First-principles data

With a collision-limit estimate on r2SCAN-D4//PBE0-D3(BJ), we obtain for the gas-phase reaction Ge(OiPr)4 → Ge(OiPr)3 + OiPr (remark: not checked against measurements) an upper-limit estimate of log10(k∞ / s⁻¹) at T = 200 °C of -18.7, an upper-limit estimate of log10(k∞ / s⁻¹) at T = 300 °C of -11.7 and an upper-limit estimate of log10(k∞ / s⁻¹) at T = 400 °C of -6.8.

With a collision-limit estimate on ωB97M(2)//PBE0-D3(BJ), we obtain for the gas-phase reaction La(dmp)3 → La(dmp)2 + dmp (dmp: 3-dimethylaminopropyl) (remark: not checked against measurements; the functionals disagree widely) an upper-limit estimate of log10(k∞ / s⁻¹) at T = 200 °C of -13.9, an upper-limit estimate of log10(k∞ / s⁻¹) at T = 300 °C of -7.7 and an upper-limit estimate of log10(k∞ / s⁻¹) at T = 400 °C of -3.3.

With a collision-limit estimate on ωB97M-V//PBE0-D3(BJ), we obtain for the gas-phase reaction NbPhF4 → NbF4 + Ph (remark: not checked against measurements) an upper-limit estimate of log10(k∞ / s⁻¹) at T = 200 °C of -10.1, an upper-limit estimate of log10(k∞ / s⁻¹) at T = 300 °C of -4.9 and an upper-limit estimate of log10(k∞ / s⁻¹) at T = 400 °C of -1.3.

Calculations on the gas-phase reaction CaCp2 → CaCp + Cp with a collision-limit estimate on ωB97M-V//PBE0-D3(BJ) (remark: not checked against measurements) yield an upper-limit estimate of log10(k∞ / s⁻¹) at T = 200 °C of -24.8, an upper-limit estimate of log10(k∞ / s⁻¹) at T = 300 °C of -17.1 and an upper-limit estimate of log10(k∞ / s⁻¹) at T = 400 °C of -11.6.

Calculations on the gas-phase reaction Sc(tfac)3 → Sc(tfac)2 + tfac (tfac: trifluoroacetylacetonato) with a collision-limit estimate on ωB97M(2)//PBE0-D3(BJ) (remark: not checked against measurements; the functionals disagree widely) yield an upper-limit estimate of log10(k∞ / s⁻¹) at T = 200 °C of -33.4, an upper-limit estimate of log10(k∞ / s⁻¹) at T = 300 °C of -23.9 and an upper-limit estimate of log10(k∞ / s⁻¹) at T = 400 °C of -17.2.

With a collision-limit estimate on r2SCAN-D4//PBE0-D3(BJ), we obtain for the gas-phase reaction Zr(NCO)(NMe2)3 → Zr(NMe2)3 + NCO (remark: not checked against measurements) an upper-limit estimate of log10(k∞ / s⁻¹) at T = 200 °C of -38.0, an upper-limit estimate of log10(k∞ / s⁻¹) at T = 300 °C of -28.1 and an upper-limit estimate of log10(k∞ / s⁻¹) at T = 400 °C of -21.1.

Calculations on the gas-phase reaction GeCl3(OAc) → GeCl3 + OAc with a collision-limit estimate on r2SCAN-D4//PBE0-D3(BJ) (remark: not checked against measurements) yield an upper-limit estimate of log10(k∞ / s⁻¹) at T = 200 °C of -15.7, an upper-limit estimate of log10(k∞ / s⁻¹) at T = 300 °C of -9.5 and an upper-limit estimate of log10(k∞ / s⁻¹) at T = 400 °C of -5.2.

With a collision-limit estimate on PBE0-D3(BJ), we obtain for the gas-phase reaction Co(SiCl3)(CO)4 → Co(CO)4 + SiCl3 (remark: not checked against measurements) an upper-limit estimate of log10(k∞ / s⁻¹) at T = 200 °C of -5.5, an upper-limit estimate of log10(k∞ / s⁻¹) at T = 300 °C of -0.9 and an upper-limit estimate of log10(k∞ / s⁻¹) at T = 400 °C of 2.3.

With a collision-limit estimate on CCSD(T)//PBE0-D3(BJ), we obtain for the gas-phase reaction Pd(dmap)2 → Pd(dmap) + dmap (dmap: 1-dimethylamino-2-propoxo) (remark: not checked against measurements) an upper-limit estimate of log10(k∞ / s⁻¹) at T = 200 °C of -26.5, an upper-limit estimate of log10(k∞ / s⁻¹) at T = 300 °C of -17.9 and an upper-limit estimate of log10(k∞ / s⁻¹) at T = 400 °C of -11.9.

With a collision-limit estimate on PBE0-D3(BJ), we obtain for the gas-phase reaction TiHCl3 → TiHCl2 + Cl (remark: not checked against measurements) an upper-limit estimate of log10(k∞ / s⁻¹) at T = 200 °C of -27.0, an upper-limit estimate of log10(k∞ / s⁻¹) at T = 300 °C of -19.3 and an upper-limit estimate of log10(k∞ / s⁻¹) at T = 400 °C of -13.8.

With a collision-limit estimate on ωB97M-V//PBE0-D3(BJ), we obtain for the gas-phase reaction In(CH2Ph)Cl2 → InCl2 + CH2Ph (remark: not checked against measurements) an upper-limit estimate of log10(k∞ / s⁻¹) at T = 200 °C of -4.2, an upper-limit estimate of log10(k∞ / s⁻¹) at T = 300 °C of 0.0 and an upper-limit estimate of log10(k∞ / s⁻¹) at T = 400 °C of 2.9.

Calculations on the gas-phase reaction In(SiH3)Cl2 → InCl2 + SiH3 with a collision-limit estimate on r2SCAN-D4//PBE0-D3(BJ) (remark: not checked against measurements) yield an upper-limit estimate of log10(k∞ / s⁻¹) at T = 200 °C of -7.8, an upper-limit estimate of log10(k∞ / s⁻¹) at T = 300 °C of -3.2 and an upper-limit estimate of log10(k∞ / s⁻¹) at T = 400 °C of 0.0.

Calculations on the gas-phase reaction [WO2Cl2]2 → 2 WO2Cl2 with a collision-limit estimate on ωB97M-V//PBE0-D3(BJ) (remark: not checked against measurements; at the collision or kT/h limit) yield an upper-limit estimate of log10(k∞ / s⁻¹) at T = 200 °C of 13.0.

Calculations on the gas-phase reaction GaMe(OMe)2 → Ga(OMe)2 + Me with a collision-limit estimate on ωB97M-V//PBE0-D3(BJ) (remark: not checked against measurements) yield an upper-limit estimate of log10(k∞ / s⁻¹) at T = 200 °C of -17.3, an upper-limit estimate of log10(k∞ / s⁻¹) at T = 300 °C of -11.1 and an upper-limit estimate of log10(k∞ / s⁻¹) at T = 400 °C of -6.8.

Calculations on the gas-phase reaction InCl3(AsH3) → InCl3 + AsH3 with a collision-limit estimate on r2SCAN-D4//PBE0-D3(BJ) (remark: not checked against measurements) yield an upper-limit estimate of log10(k∞ / s⁻¹) at T = 200 °C of 10.6, an upper-limit estimate of log10(k∞ / s⁻¹) at T = 300 °C of 11.7 and an upper-limit estimate of log10(k∞ / s⁻¹) at T = 400 °C of 12.5.

With a collision-limit estimate on ωB97M(2)//PBE0-D3(BJ), we obtain for the gas-phase reaction SnCl3(hmds) → SnCl3 + hmds (hmds: bis(trimethylsilyl)amido) (remark: not checked against measurements) an upper-limit estimate of log10(k∞ / s⁻¹) at T = 200 °C of -16.6, an upper-limit estimate of log10(k∞ / s⁻¹) at T = 300 °C of -10.1 and an upper-limit estimate of log10(k∞ / s⁻¹) at T = 400 °C of -5.4.

Calculations on the gas-phase reaction AlMe2(NHEt) → AlMe2 + NHEt with a collision-limit estimate on ωB97M(2)//PBE0-D3(BJ) (remark: not checked against measurements) yield an upper-limit estimate of log10(k∞ / s⁻¹) at T = 200 °C of -28.8, an upper-limit estimate of log10(k∞ / s⁻¹) at T = 300 °C of -20.4 and an upper-limit estimate of log10(k∞ / s⁻¹) at T = 400 °C of -14.6.

Calculations on the gas-phase reaction ReCp(CO)2(PF3) → ReCp(CO)(PF3) + CO with a collision-limit estimate on PBE0-D3(BJ) (remark: not checked against measurements) yield an upper-limit estimate of log10(k∞ / s⁻¹) at T = 200 °C of -16.3, an upper-limit estimate of log10(k∞ / s⁻¹) at T = 300 °C of -10.3 and an upper-limit estimate of log10(k∞ / s⁻¹) at T = 400 °C of -6.1.

Calculations on the gas-phase reaction TiCl3(dmae) → TiCl3 + dmae (dmae: 2-dimethylaminoethoxo) with a collision-limit estimate on CCSD(T)//PBE0-D3(BJ) (remark: not checked against measurements) yield an upper-limit estimate of log10(k∞ / s⁻¹) at T = 200 °C of -29.8, an upper-limit estimate of log10(k∞ / s⁻¹) at T = 300 °C of -21.0 and an upper-limit estimate of log10(k∞ / s⁻¹) at T = 400 °C of -14.8.

With a collision-limit estimate on ωB97M-V//PBE0-D3(BJ), we obtain for the gas-phase reaction GaCl2(StBu) → GaCl2 + StBu (remark: not checked against measurements) an upper-limit estimate of log10(k∞ / s⁻¹) at T = 200 °C of -16.0, an upper-limit estimate of log10(k∞ / s⁻¹) at T = 300 °C of -9.8 and an upper-limit estimate of log10(k∞ / s⁻¹) at T = 400 °C of -5.4.

Calculations on the gas-phase reaction Mg(MeCp)2 → Mg(MeCp) + MeCp with a collision-limit estimate on r2SCAN-D4//PBE0-D3(BJ) (remark: not checked against measurements) yield an upper-limit estimate of log10(k∞ / s⁻¹) at T = 200 °C of -14.4, an upper-limit estimate of log10(k∞ / s⁻¹) at T = 300 °C of -8.3 and an upper-limit estimate of log10(k∞ / s⁻¹) at T = 400 °C of -4.1.

With a collision-limit estimate on ωB97M-V//PBE0-D3(BJ), we obtain for the gas-phase reaction SiH3(StBu) → SiH3 + StBu (remark: not checked against measurements) an upper-limit estimate of log10(k∞ / s⁻¹) at T = 200 °C of -21.1, an upper-limit estimate of log10(k∞ / s⁻¹) at T = 300 °C of -14.3 and an upper-limit estimate of log10(k∞ / s⁻¹) at T = 400 °C of -9.4.

With a collision-limit estimate on ωB97M(2)//PBE0-D3(BJ), we obtain for the gas-phase reaction SeMe(tBu) → SeMe + tBu (remark: not checked against measurements) an upper-limit estimate of log10(k∞ / s⁻¹) at T = 200 °C of -8.6, an upper-limit estimate of log10(k∞ / s⁻¹) at T = 300 °C of -3.8 and an upper-limit estimate of log10(k∞ / s⁻¹) at T = 400 °C of -0.3.

Calculations on the gas-phase reaction SiMe(NMe2)3 → SiMe(NMe2)2 + NMe2 with a collision-limit estimate on r2SCAN-D4//PBE0-D3(BJ) (remark: not checked against measurements) yield an upper-limit estimate of log10(k∞ / s⁻¹) at T = 200 °C of -20.0, an upper-limit estimate of log10(k∞ / s⁻¹) at T = 300 °C of -12.9 and an upper-limit estimate of log10(k∞ / s⁻¹) at T = 400 °C of -7.9.

Calculations on the gas-phase reaction [Ba(NMe2)2]2 → 2 Ba(NMe2)2 with a collision-limit estimate on r2SCAN-D4//PBE0-D3(BJ) (remark: not checked against measurements) yield an upper-limit estimate of log10(k∞ / s⁻¹) at T = 200 °C of -3.5, an upper-limit estimate of log10(k∞ / s⁻¹) at T = 300 °C of 0.4 and an upper-limit estimate of log10(k∞ / s⁻¹) at T = 400 °C of 3.2.

Calculations on the gas-phase reaction PtMe2(PMe3)2 → PtMe(PMe3)2 + Me with a collision-limit estimate on ωB97M-V//PBE0-D3(BJ) (remark: not checked against measurements) yield an upper-limit estimate of log10(k∞ / s⁻¹) at T = 200 °C of -11.5, an upper-limit estimate of log10(k∞ / s⁻¹) at T = 300 °C of -6.1 and an upper-limit estimate of log10(k∞ / s⁻¹) at T = 400 °C of -2.3.

With a collision-limit estimate on CCSD(T)//PBE0-D3(BJ), we obtain for the gas-phase reaction HfCl3(OH) → HfCl2(OH) + Cl (remark: not checked against measurements) an upper-limit estimate of log10(k∞ / s⁻¹) at T = 200 °C of -38.7, an upper-limit estimate of log10(k∞ / s⁻¹) at T = 300 °C of -29.0 and an upper-limit estimate of log10(k∞ / s⁻¹) at T = 400 °C of -22.2.

Calculations on the gas-phase reaction Hf(MeCp)(OEt)3 → Hf(MeCp)(OEt)2 + OEt with a collision-limit estimate on PBE0-D3(BJ) (remark: not checked against measurements) yield an upper-limit estimate of log10(k∞ / s⁻¹) at T = 200 °C of -28.7, an upper-limit estimate of log10(k∞ / s⁻¹) at T = 300 °C of -20.1 and an upper-limit estimate of log10(k∞ / s⁻¹) at T = 400 °C of -14.1.

With a collision-limit estimate on ωB97M-V//PBE0-D3(BJ), we obtain for the gas-phase reaction SiMe3(vinyl) → SiMe3 + vinyl (remark: not checked against measurements) an upper-limit estimate of log10(k∞ / s⁻¹) at T = 200 °C of -27.9, an upper-limit estimate of log10(k∞ / s⁻¹) at T = 300 °C of -19.7 and an upper-limit estimate of log10(k∞ / s⁻¹) at T = 400 °C of -13.9.

With a collision-limit estimate on r2SCAN-D4//PBE0-D3(BJ), we obtain for the gas-phase reaction Si(NMe2)3(Me-amd) → Si(NMe2)3 + Me-amd (Me-amd: N,N'-dimethylacetamidinato) (remark: not checked against measurements) an upper-limit estimate of log10(k∞ / s⁻¹) at T = 200 °C of -19.3, an upper-limit estimate of log10(k∞ / s⁻¹) at T = 300 °C of -12.1 and an upper-limit estimate of log10(k∞ / s⁻¹) at T = 400 °C of -7.1.

Calculations on the gas-phase reaction Mn(MeCp)2 → Mn(MeCp) + MeCp with a collision-limit estimate on PBE0-D3(BJ) (remark: not checked against measurements; a ground state's spin is unsure) yield an upper-limit estimate of log10(k∞ / s⁻¹) at T = 200 °C of -5.4, an upper-limit estimate of log10(k∞ / s⁻¹) at T = 300 °C of -0.6 and an upper-limit estimate of log10(k∞ / s⁻¹) at T = 400 °C of 2.8.

Calculations on the gas-phase reaction BMe2(NSi2H6) → BMe2 + NSi2H6 (NSi2H6: disilylamido) with a collision-limit estimate on ωB97M-V//PBE0-D3(BJ) (remark: not checked against measurements) yield an upper-limit estimate of log10(k∞ / s⁻¹) at T = 200 °C of -42.0, an upper-limit estimate of log10(k∞ / s⁻¹) at T = 300 °C of -31.1 and an upper-limit estimate of log10(k∞ / s⁻¹) at T = 400 °C of -23.5.